Cu dissolved in NbSi$_2$ [P6$_2$22] (element-rich limits at μ$_i$ = μ$_i$(pure element) or where a vacancy formation energy reaches zero, other compounds neglected) was studied in optB86b-vdW on r2SCAN geometries (remark: the same calculation in r2SCAN missed its lab check; this route is in doubt), where its equilibrium activation energy Q for diffusion via Nb vacancies in the Nb-rich limit, measured from its lowest-energy site equals 10.76 eV and its equilibrium activation energy Q for diffusion via Nb vacancies in the Si-rich limit, measured from its lowest-energy site equals 6.77 eV.

La dissolved in Nb$_4$N$_3$ [I4/mmm] (element-rich limits at μ$_i$ = μ$_i$(pure element) or where a vacancy formation energy reaches zero, other compounds neglected) was studied in PBEsol on r2SCAN geometries (remark: the same calculation in r2SCAN missed its lab check), where its equilibrium activation energy Q for diffusion via Nb vacancies in the Nb-rich limit, measured from its lowest-energy site equals 5.38 eV and its equilibrium activation energy Q for diffusion via Nb vacancies in the N-rich limit, measured from its lowest-energy site equals 3.34 eV.

Zr dissolved in NbC [Fm-3m] (element-rich limits at μ$_i$ = μ$_i$(pure element) or where a vacancy formation energy reaches zero, other compounds neglected) was studied in optB86b-vdW on r2SCAN geometries (remark: the same calculation in r2SCAN missed its lab check; this route is in doubt), where its equilibrium activation energy Q for diffusion via Nb vacancies in the Nb-rich limit, measured from its lowest-energy site equals 8.66 eV and its equilibrium activation energy Q for diffusion via Nb vacancies in the C-rich limit, measured from its lowest-energy site equals 8.53 eV.